Simulation summary

Crystal, Symmetry, Functional, Theoretical VBM–CBM gap [eV]
Mg2Hg3Zn2Te7, R3m, revPBE0, 1.67